A Pd-for-Zr substitution (Pd(Zr)) in m-ZrO2 (spin state with total moment 1 μB for defect charge -3 and 0 μB for defect charge -4) was studied in HSE06 (remark: it has rearranged away from the named sites; a lower electronic state was found; one vibration describes it poorly; such values missed their lab check), where its SHR in charge state -3, from the geometry of charge state -4 equals 80, its ħΩ (charge -3, -3/-4 configuration coordinate) equals 20 meV, its SHR in charge state -4, from the geometry of charge state -3 equals 70 and its ħΩ (charge -4, -3/-4 configuration coordinate) equals 22 meV.
A Ge–Si defect pair (Ge(Si)–Si(i)) in Si (net magnetization 1 μB (q = +1), 0 μB (q = 0), metastable geometry for q = 0) was studied in DD-r2SCAN (remark: one charge is never the lowest (negative U); it has rearranged away from the named sites; one vibration describes it poorly; such values missed their lab check), where its SHR in charge state +1, from the geometry of charge state 0 equals 25, its ħΩ (charge +1, +1/0 configuration coordinate) equals 18 meV, its SHR in charge state 0, from the geometry of charge state +1 equals 18, its ħΩ (charge 0, +1/0 configuration coordinate) equals 12 meV, its FWHM at 0 K of the luminescence from electron capture by a centre of charge +1 equals 0.09 eV and its full width at half maximum of the emission band at 0 K for hole capture at charge 0 equals 0.18 eV.
Within DD-r2SCAN, a Na-for-In substitution (Na(In)) in InP (spin state with total moment 0 μB for defect charge 0 and 1 μB for defect charge -1) (remark: the spin is unsure; one vibration describes it poorly; from an extrapolated curve; such values missed their lab check) is found to have a SHR in charge state 0, from the geometry of charge state -1 of 27 and a SHR in charge state -1, from the geometry of charge state 0 of 76.
Within HISS, a N-for-O substitution (N(O)) in rutile GeO2 in P42/mnm (spin state with total moment 0 μB for defect charge +3 and 1 μB for defect charge +2) (remark: it has rearranged away from the named sites; one charge is never the lowest (negative U); the same atoms are lower as another defect; a lower electronic state was found; one vibration describes it poorly; from an extrapolated curve; such values missed their lab check) is found to have a SHR in charge state +2, from the geometry of charge state +3 of 130.
A Te-for-O substitution (Te(O)) in ZnO (net magnetization 0 μB (q = +4), 1 μB (q = +3), metastable geometry for q = +3) was studied in HISS (remark: the same atoms are lower as another defect; a lower electronic state was found; one charge is never the lowest (negative U); an unsure charge correction; one vibration describes it poorly; such values missed their lab check), where its SHR in charge state +4, from the geometry of charge state +3 equals 52, its ħΩ (charge +4, +4/+3 configuration coordinate) equals 40 meV, its SHR in charge state +3, from the geometry of charge state +4 equals 50, its ħΩ (charge +3, +4/+3 configuration coordinate) equals 26 meV and its FWHM at 0 K of the luminescence from electron capture by a centre of charge +4 equals 0.36 eV.
A Si–F defect pair (Si(C)–F(i)) in 4H-SiC (h configuration on the C sublattice, M(q = +1) = 0 μ_B, M(q = 0) = 1 μ_B, with the q = +1 state metastable) was studied in HISS (remark: one charge is never the lowest (negative U); one vibration describes it poorly; from an extrapolated curve; such values missed their lab check), where its SHR in charge state 0, from the geometry of charge state +1 equals 31.
F on O's site next to Mg on Si's site in alpha-quartz SiO2 in P3221 (net spin 0 μB at charge +1 and 1 μB at charge 0) was studied in r2SCAN (remark: it has rearranged away from the named sites; the spin is unsure; one vibration describes it poorly; one charge would lose its carrier to a band; from an extrapolated curve; such values missed their lab check), where its SHR in charge state +1, from the geometry of charge state 0 equals 20.
An As-for-Al substitution (As(Al)) in AlN (spin state with total moment 1 μB for defect charge +1 and 0 μB for defect charge 0) was studied in HSE06 (remark: one charge is never the lowest (negative U); one vibration describes it poorly; such values missed their lab check), where its SHR in charge state +1, from the geometry of charge state 0 equals 30, its ħΩ (charge +1, +1/0 configuration coordinate) equals 44 meV, its SHR in charge state 0, from the geometry of charge state +1 equals 28, its ħΩ (charge 0, +1/0 configuration coordinate) equals 47 meV, its FWHM at 0 K of the luminescence from electron capture by a centre of charge +1 equals 0.39 eV and its full width at half maximum of the emission band at 0 K for hole capture at charge 0 equals 0.52 eV.
Interstitial Ni in α-Al2O3 in R-3c (net spin 1 μB at charge +1 and 0 μB at charge 0) was studied in HSE06 (remark: one vibration describes it poorly; such values missed their lab check), where its SHR in charge state +1, from the geometry of charge state 0 equals 77, its ħΩ (charge +1, +1/0 configuration coordinate) equals 26 meV, its SHR in charge state 0, from the geometry of charge state +1 equals 60, its ħΩ (charge 0, +1/0 configuration coordinate) equals 29 meV and its full width at half maximum of the emission band at 0 K for hole capture at charge 0 equals 0.58 eV.
Within HISS, a Cl-for-O substitution (Cl(O)) in cuprite (Cu2O) (spin state with total moment 0 μB for defect charge +1 and 1 μB for defect charge 0) (remark: it has rearranged away from the named sites; one charge is never the lowest (negative U); one vibration describes it poorly; such values missed their lab check) is found to have a SHR in charge state +1, from the geometry of charge state 0 of 95, a ħΩ (charge +1, +1/0 configuration coordinate) of 15 meV, a ħΩ (charge 0, +1/0 configuration coordinate) of 16 meV and a full width at half maximum of the emission band at 0 K for hole capture at charge 0 of 0.17 eV.
Within r2SCAN, a S-for-O substitution (S(O)) in HfZrO4 in Pc (on the O sublattice with 2 Hf and 2 Zr neighbours, average bond length 2.19 Å, total magnetization 1 μB for q = +5 and 0 μB for q = +4, in a metastable structure at q = +4) (remark: it has rearranged away from the named sites; one charge is never the lowest (negative U); an unsure charge correction; one vibration describes it poorly; a lower structure may be missing; from an extrapolated curve; such values missed their lab check) is found to have a SHR in charge state +5, from the geometry of charge state +4 of 38.
A P–Sb defect pair (P(Ge)–Sb(Ge)) in Ge (spin state with total moment 1 μB for defect charge +1 and 0 μB for defect charge 0) was studied in DD-r2SCAN (remark: one charge is never the lowest (negative U); it has rearranged away from the named sites; the pair isn't bound at some charges; one vibration describes it poorly; from an extrapolated curve; such values missed their lab check), where its SHR in charge state +1, from the geometry of charge state 0 equals 43 and its SHR in charge state 0, from the geometry of charge state +1 equals 22.